Computed values

## CrTi2Si6 in C222, orthorhombic
PBE results
lattice constant a: 4.624 Å
unit cell dimension b: 8.097 Å
cell parameter along the c axis: 6.445 Å
mass per unit volume: 4.352 g cm⁻³
average nearest-neighbor distance: 2.505 Å
shortest interatomic contact: 2.492 Å